Calculated properties

clean tungsten (110) surface, trichloro(cyclopentadienyl)hafnium adsorbed, surface cell area 1.13 nm² by r2SCAN+rVV10 (remark: the adsorbed molecule has a nearly broken bond) -> shortest distance from the molecule's Hf to the surface's W 2.88 Å, shortest distance from the molecule's Cl to the surface's W 2.55 Å, elongation of the molecule's most stretched Hf-Cl bond on adsorption 20 %, net Bader charge of the adsorbed molecule -0.69 e